Simulation summary

## wurtzite GaN [No. 186], manganese-for-gallium substitution (Mn<sub>Ga</sub>), 1 × 10^20 defects per cm^3, each with charge -1 and 5 unpaired electrons, no phonon scattering by free carriers
r2SCAN + T-matrix and Boltzmann transport results
remark: this method missed its lab check on dopants that give free carriers; the defect's scattering is probably a little low; leaves out scattering by the defect's spin or reorientation
mean phonon-defect scattering rate from the force-constant change alone (1 THz): 0.042 ns⁻¹
mean phonon-defect scattering rate from the force-constant change alone (1.5 THz): 0.21 ns⁻¹
mean phonon-defect scattering rate from the force-constant change alone (2 THz): 0.72 ns⁻¹
mean phonon-defect scattering rate from the force-constant change alone (3 THz): 5.8 ns⁻¹
mean phonon-defect scattering rate from the force-constant change alone (4 THz): 58 ns⁻¹
mean phonon-defect scattering rate from the force-constant change alone (6 THz): 38 ns⁻¹

## zinc blende InP, vanadium-for-indium substitution, defect conc. 1E20/cm³, zero charge, 2 unpaired e⁻
r2SCAN + T-matrix and Boltzmann transport results
remark: this method missed its lab check; leaves out scattering by the defect's spin or reorientation
mean phonon-defect scattering rate from the force-constant change alone (0.5 THz): 0.013 ns⁻¹
mean phonon-defect scattering rate from the force-constant change alone (1 THz): 0.34 ns⁻¹
mean phonon-defect scattering rate from the force-constant change alone (1.5 THz): 3.1 ns⁻¹
mean phonon-defect scattering rate from the force-constant change alone (2 THz): 19 ns⁻¹
mean phonon-defect scattering rate from the force-constant change alone (3 THz): 19 ns⁻¹